Simulation summary

At the a mean-field microkinetic model on optB88-vdW//rev-vdW-DF2 (worse than guessing on published processes) level, thermal ALD of rhodium on Rh(211) with RhCp(CO)2 as the precursor and N2H4 as the co-reactant (doses: 10 Pa for 2 s then 100 Pa for 10 s, with 5 s purges) (remark: this model missed its lab check; every site acts as a step edge in the model; the precursor already loosens a ligand as it lands; the model has no sink for the precursor's carbon, so any that stays limits growth; no growth of Rh, with solid C favoured; that may be false, as this functional puts deposition too far uphill; not yet steady) shows a net growth per cycle (GPC) of Rh at 200 °C of 0.0087 atoms/nm².

At the a mean-field microkinetic model on r2SCAN+rVV10//rev-vdW-DF2 (worse than guessing on published processes) level, RhSi deposition by thermal ALD on (011)-oriented, silicon-terminated RhSi (isostructural with MnP, b < a < c) exposed to cyclopentadienylbis(ethene)rhodium and then SiH2Cl2 in each cycle (doses: 10 Pa for 2 s then 100 Pa for 10 s, with 5 s purges) (remark: this model missed its lab check; the model has no sink for the precursor's carbon, so any that stays limits growth; some by-products' volatility is assumed; no growth of RhSi, with solid SiC favoured; that may be false, as this functional puts deposition too far uphill; not yet steady) shows a net growth per cycle (GPC) of Rh at 200 °C of 0.00 atoms/nm² and a net growth per cycle (GPC) of Si at 200 °C of 0.00 atoms/nm².